1. Si, $\mathrm{C_{i}}$–$\mathrm{Ga_{Si}}$ pair, total spin moment of 0 μB in the +1 charge state and 1 μB in the 0 charge state, with a metastable structure in the 0 charge state: r2SCAN + one-dimensional multiphonon theory with HSE06 coupling (remark: it has rearranged away from the named sites; one vibration describes it poorly; the carrier changes its orbital on the way; from an extrapolated curve; near or past the s-wave limit, so it only shows fast capture; such values missed their lab check badly, and real capture can be far faster) electron-capture cross section of the +1 charge state at 300 K, direct multiphonon process 5.3e-14 cm²